Calculated properties

Task: estimate the LDA (VWN) result for ordered InSe₀.₅S₀.₅ (space group R3m).
Answer: electron effective mass m* 0.09 m_0

Q: What does r2SCAN give for the (100) facet of NbO₄Ti (space group Cmmm) (d_slab = 13.2 Å)?
A: The computed E_gap is 0.00 eV.

Q: What does r²SCAN+SOC give for a neutral missing Ti atom (v_Ti) in ordered Zr₀.₇₅Ti₀.₂₅N (space group P4/mmm) (32-atom supercell at +0.75% equibiaxial strain parallel to (001), pure elements as reservoirs) (remark: doubtful: it includes the strain energy of another functional's geometry)?
A: The ΔE_f is 2.13 eV.

Task: estimate the r²SCAN+rVV10 result for a two-dimensional crystal of Sb₂SnTe₄ (space group R-3m) (2-layer-thick film).
Answer: EA 4.38 eV

Q: What does PBEsol give for the (0001) facet of α-quartz O₂Si (space group P3₂21) (d_slab = 9.1 Å)?
A: The EA is 4.66 eV.
Experimentally, O2Si (amorphous) has an electron affinity of 0.9 eV (298 K).

Task: estimate the LDA result for the (11-20) facet of Ge₂PbSi (space group R3m) (d_slab = 4.2 Å).
Answer: computed lowest direct bandgap 0.636 eV

Q: What does PET-OMat-S+D3(BJ) (machine-learned potential) give for AsLaTe (space group Pnma)?
A: The E_form is -1.35 eV/atom.

Task: estimate the RPBE+D3 result for the (11-20) facet of hexagonal CdTe (d_slab = 14.0 Å).
Answer: EA 3.90 eV
As measured, CdTe (zinc blende, F-43m) has an electron affinity of 4.28 eV (300 K).

Q: What does PBEsol give for CoPtNi2Si4 (space group P21/m)?
A: The density of states within about 0.4 eV of the Fermi energy is 0.290 states/eV per atom.

Task: estimate the PBE+D3(BJ) result for a two-dimensional crystal of beta-O₅V₂ (space group P2₁/m) (1 ML).
Answer: electron effective mass m* 0.71 m_0

Task: estimate the PBEsol result for the (100) facet of B₈CrMn (space group C2/m) (d_slab = 8.1 Å).
Answer: density of states within about 0.2 eV of the Fermi energy 0.270 states/eV per atom

Task: estimate the r2SCAN result for a neutral W vacancy in W (space group Im-3m) (32-atom cell, from the pure elements).
Answer: ΔE_f 3.65 eV
In the lab, W (bcc, Im-3m) shows a vacancy formation energy of 3.5 eV (monovacancy, positron annihilation).

Q: What does HSE06 give for ordered Hf₀.₅Ti₀.₅O₂ (space group Pmc2₁)?
A: The computed maximum gap around the Fermi energy is 4.110 eV and the computed energy gap between occupied and unoccupied states is 4.110 eV.
In the lab, Hf0.5Ti0.5O2 (orthorhombic, Pbcn) shows an optical gap of 3.42 eV (film, annealed, indirect allowed transition, XPS Hf:Ti 0.38:0.62, optical absorption).

Q: What does PBEsol give for CuLiO₂ (space group C2/m) (remark: doubtful)?
A: The computed E_gap is 0.28 eV.

Q: What does optB88-vdW give for a two-dimensional crystal of O₈SSeSn₂ (remark: doubtful)?
A: The ionization potential is 8.19 eV.

Task: estimate the LDA result for a neutral Ge-on-C antisite defect (Ge_C) in CGeSi₂ (space group P3m1) (simulation box of 36 atoms).
Answer: density of states within about 0.4 eV of the Fermi energy 0.211 states/eV per atom